Calculated properties

## SmPt2Si2(001) surface (P4/nmm), outermost layer a half-occupied layer of Sm, subsurface Pt and, on the other side, outermost layer a half-occupied layer of Sm, subsurface Si
r2SCAN results
mean surface energy: 1.83 J/m²
mean tensile surface stress averaged over directions: 0.5 N/m

## SrRuO3 (Pnma), (010) surface, ending in SrO over O and, on the other side, ending in O over Ru
r2SCAN results
mean surface energy: 1.34 J/m²
mean tensile surface stress averaged over directions: 2.3 N/m

## La5Si4(001) surface (P4_12_12), outermost layer La, subsurface Si and, on the other side, outermost layer Si, subsurface La
r2SCAN results
mean surface energy: 0.91 J/m²
mean tensile surface stress averaged over directions: -0.4 N/m

## MgAu4Al (C2/m), (20-1) surface, ending in Au over Al and, on the other side, ending in Au over Mg
r2SCAN results
mean surface energy: 1.12 J/m²
mean tensile surface stress averaged over directions: 2.5 N/m